Q: What does PBEsol give for Ge-site Bi (BiGe) in a sheet of Ge1 O3 Ti1 (substituted fraction x = 1/6)?
A: The substitution energy is 1.31 eV.

Task: estimate the PET-OMat-S (machine-learned potential) result for substitutional Zr (ZrNb) in bcc niobium (substituted fraction x = 1/32).
Answer: substitution energy 0.29 eV

Q: What does PBE give for Al substituting for Cd in CdHgS2 (R3m) (1 in 7) (remark: doubtful: it includes the strain energy of another functional's geometry)?
A: The substitution energy is -0.72 eV.

Task: estimate the PBEsol result for Ti-site vanadium in Hf1 O8 Ti1 Zr2 (I-4) (substituted fraction x = 1/4).
Answer: substitution energy 2.54 eV

Task: estimate the PBE result for B substituting for N (next to 3 Mo and 3 Nb) in Nb2MoN3 (P-6m2) (1 in 12) (remark: doubtful: it includes the strain energy of another functional's geometry).
Answer: substitution energy 0.42 eV

Task: estimate the WC result for Al substituting for Si in ZrBeSi (P63/mmc) (1 in 8).
Answer: substitution energy 1.35 eV

Q: What does PBE give for Ge-site Sb (SbGe) (site 1 of 2) in C1 Ge2 Si3 (P3m1) (substituted fraction x = 1/8) (remark: doubtful: it includes the strain energy of another functional's geometry)?
A: The substitution energy is 1.11 eV.

Q: What does PBEsol give for In-site Cd (CdIn) in In1 N2 Sc1 (P4/mmm) (substituted fraction x = 1/8)?
A: The substitution energy is 1.47 eV.

Task: estimate the LDA result for Mg substituting for In in InAuSb2 (R3m) (1 in 7) (remark: doubtful: it includes the strain energy of another functional's geometry).
Answer: substitution energy 0.23 eV

Q: What does PET-OMAD-S (machine-learned potential) give for Br-site Cl (ClBr) in Br1 Cu2 Se1 (R3m) (substituted fraction x = 1/7)?
A: The substitution energy is -0.17 eV.

Q: What does PET-OMat-S+D3(BJ) (machine-learned potential) give for In-site Cd (CdIn) in Al1 Ga1 In1 N3 (Imm2) (substituted fraction x = 1/5)?
A: The substitution energy is 1.76 eV.

Q: What does r2SCAN give for S-site Br (BrS) (next to 2 Mo and 1 W) in Mo1 Nb1 S8 W2 (Pmm2) (substituted fraction x = 1/32) (remark: doubtful: it includes the strain energy of another functional's geometry)?
A: The substitution energy is 0.81 eV.